{"formula": "TaTe4I", "sg": "P-1", "xc": "hybrid DFT (HSE06)", "theoretical E_g (direct) [eV]": 0.69, "theoretical band gap including spin-orbit coupling [eV]": 0.56}
{"formula": "MgCdSi2P4", "sg": "I-4", "xc": "r²SCANh", "theoretical E_g (direct) [eV]": 2.19, "theoretical band gap including spin-orbit coupling [eV]": 2.18, "ρ_calc [g/cc]": 3.14, "E_compound − E_competing phases [meV/atom]": -2}
{"formula": "CuCdAlS3", "sg": "Cm", "xc": "hybrid DFT (HSE06)", "theoretical E_g (direct) [eV]": 1.94, "ρ_calc [g/cc]": 3.99, "E_compound − E_competing phases [meV/atom]": 30}
{"formula": "ordered CdSiAs0.5P1.5", "sg": "C2", "xc": "DFT (r2SCAN)", "theoretical E_g (direct) [eV]": 1.53}